{"formula": "monoclinic KNd(SO4)2", "sg": "C2/m", "xc": "r²SCAN", "remark": "4f moments left out", "net spin moment [μB per atom]": 0.00}
{"formula": "CuPdSe2", "sg": "C2/m", "xc": "r²SCAN", "mass density [g cm⁻³]": 6.80, "energy relative to competing phases [meV/atom]": 101, "cohesive energy Ec [eV/atom]": 3.46, "total density of states (TDOS) at EF [per eV per atom]": 0.21}
{"formula": "trigonal Lu8Y7VO24", "sg": "P-3m1", "xc": "r2SCAN0", "heat of formation [eV/atom]": -3.75}
{"formula": "orthorhombic TiTa3C4(201) slab", "sg": "Cmmm", "xc": "r²SCAN", "vacuum work function [eV]": 3.54}